Simulation summary

| formula | case | method | remark | result |
|---|---|---|---|---|
| Zr(NEt2)4 adsorbed on hydroxylated α-Al2O3(0001), with 15.3 bridging OH per nm² | not dissociated, surface concentration 0.73E14 cm-2 | ωB97M-V//r2SCAN+rVV10 | not checked against measurements | E_ads (negative for stable adsorption) -1.33 eV |
| SiH3(NMe2) adsorbed on bare α-quartz SiO2(0001), closed by siloxane bridges | not dissociated, surface concentration 0.70E14 cm-2 | rev-vdW-DF2//r2SCAN+rVV10 | not checked against measurements | E_ads (negative for stable adsorption) -0.39 eV |
| Mo(PhEt)2 adsorbed on Mo(110) precovered with 9.1 H per nm² | 1.75 nm² cell, PhEt: ethylbenzene | RPBE//rev-vdW-DF2 | the same calculation in rev-vdW-DF2 missed its lab check on clean surfaces | adsorption energy (negative values indicate binding) 0.60 eV; ΔΔE_ads vs. clean surface (positive = weaker binding) 0.38 eV |
| NH3 on the bare Si(111) (2×2) adatom–rest-atom surface | not dissociated, surface concentration 0.65E14 cm-2 | rev-vdW-DF2//r2SCAN+rVV10 | the same calculation in r2SCAN+rVV10 missed its lab check | E_ads (negative for stable adsorption) -0.73 eV |
| H2O(ads) on Ru(0001) with an initial EtCp coverage of 1.9 per nm² | surface cell area 1.59 nm² | rev-vdW-DF2 | this method missed its lab check on clean surfaces | adsorption energy (negative values indicate binding) -0.48 eV |
| PH3 adsorbed on chlorinated monoclinic HfO2(-111), with 2.3 terminal Cl and 6.9 bridging Cl per nm² | coverage 0.76 per nm², intact | rev-vdW-DF2//r2SCAN+rVV10 | not checked against measurements | E_ads (negative for stable adsorption) -0.22 eV |